| Compound | Symmetry | lab value | Functional | Result |
|---|---|---|---|---|
| Ni3Ru3Sc2C2 | P-4m2, #115 | - | DFT-PBE | volume 12.6 Å³ per atom |
| GaP | R-3m | GaP (zincblende, F-43m): density 4.13 g/cm³ (300 K) | DFT-PBEsol | density 4.147 g/cm³; mean distance to the nearest neighbour 2.286 Å; lattice constant a 3.828 Å; lattice constant c 19.07 Å; shortest distance from Ga to another atom 2.369 Å |